DFT results

FeCaO$_2$Br (C2/m) by r2SCAN → mean distance from Br to its 4 nearest neighbours 3.034 Å
InKIBr$_2$ (P1) by HSE06 → mean distance from Br to its 4 nearest neighbours 3.211 Å